First-principles data

- SrCaMg8Ge6 (space group I4/mmm): r²SCAN volume 22.3 Å³ per atom
- CuSr2O2ClI (space group No. 107), neutral V_I defect, 35-atom cell: PBEsol N(E) within ~0.4 eV of EF 0.099 states/eV per atom
- Co3Ir3MoW (space group No. 187), neutral V_Co defect, 24-atom cell: HSE06 N(E) within ~0.4 eV of EF 0.343 states/eV per atom, spin polarisation in the vicinity of the Fermi level -8.89 %, largest atomic spin magnetic moment 1.996 μB
- W15FeB8 (space group No. 44): PBEsol N(E) within ~0.4 eV of EF 0.543 states/eV per atom, spin polarisation in the vicinity of the Fermi level -6.99 %, largest atomic spin magnetic moment 1.193 μB